| Crystal | Symmetry | Case | Functional | Result | measured |
|---|---|---|---|---|---|
| Au3InSb2 | I4/mmm | - | PET-OMat-S (machine-learned potential) | volume 24 Å³ per atom | - |
| AlAs₃Ga₃P | #38 | (001)-plane biaxial strain: +1.5% | PBEsol | lowest optical phonon at the zone centre (negative if imaginary) 60.68 cm⁻¹ | - |
| CuF₆Pt | #148 | -1% uniaxial deformation along [0001] | r2SCAN | lowest optical phonon at the zone centre (negative if imaginary) -1119 cm⁻¹ | - |
| α-AlF₃ | - | - | HSE06+BSE | binding energy of the lowest direct exciton 1.862 eV; energy of the lowest bright exciton 9.220 eV; refractive index at 589 nm with excitons 1.384 | refractive index 1.38 (at 589 nm) |
| Cl₆CsSb | #148 | (0001)-plane biaxial strain: +1.2% | PBEsol | volume 31 Å³ per atom | - |
| Al₃Cl₄O₄V | #42 | - | r²SCAN+SOC | theoretical band gap 1.2 eV | - |
| AgAlSnS4 | I-4 | - | PET-OMat-S+D3(BJ) (machine-learned potential) | formation energy -0.7 eV per atom | - |
| CuMg₂N₂ | #12 | - | SevenNet-l3i5 (machine-learned potential) | volume 13 Å³ per atom | - |